Computed values

Q: What does MACE-MPA-0 (machine-learned potential) give for rhombohedral Cu2Pt2Co [R-3m]?
A: The heat of formation is -0.08 eV per atom.

Q: What does MACE-MPA-0+D3(BJ) (machine-learned potential) give for orthorhombic LaS2 [Immm]?
A: The heat of formation is -1.97 eV per atom.
Experimentally, LaS2 (phase not stated) has a formation enthalpy of -2.265 eV/atom (298 K).

Task: estimate the r2SCAN meta-GGA result for Si_{Ge} in tetragonal WGe2 [I4/mmm] (1 in every 18 substituted).
Answer: length of lattice vector a 3.317 Å, lattice parameter c 8.162 Å, mean dopant-site bond length (CN = 10) 2.694 Å and per-atom volume change ΔV/V0 -0.618 %

Q: What does LAK give for A15 V3Ge?
A: The near-Fermi-level density of states (DOS, window half-width ≈ 0.4 eV) is 1.176 states/eV per atom.